First-principles data

Calculations on ZnCo2MnO4 (I-42m) with r2SCAN+U yield a m_net per magnetic atom (spins free to rotate) of 0.33 Bohr magnetons.

Calculations on BaW2O6 (C2/m, no. 12) with r2SCAN+U yield a m_net per magnetic atom (spins free to rotate) of 1.00 Bohr magnetons.

With r2SCAN+U, we obtain for Bi2CoMnO6 (C2/c, no. 15) a m_net per magnetic atom (spins free to rotate) of 3.00 Bohr magnetons.

With r2SCAN+U, we obtain for Fe3MoO6 (R3, no. 146) a m_net per magnetic atom (spins free to rotate) of 0.50 Bohr magnetons.

With r2SCAN+U, we obtain for CsSrFe3O6 (Pca2_1, no. 29) a m_net per magnetic atom (spins free to rotate) of 0.00 Bohr magnetons.

With r2SCAN+U, we obtain for CuMg2O3 (Immm) a m_net per magnetic atom (spins free to rotate) of 0.00 Bohr magnetons.

With r2SCAN, we obtain for La2Fe3O7 (P2_1, no. 4) a m_net per magnetic atom (spins free to rotate) of 0.00 Bohr magnetons.

Calculations on MnIn2AlO6 (P-6m2, no. 187) with r2SCAN yield a m_net per magnetic atom (spins free to rotate) of 0.00 Bohr magnetons.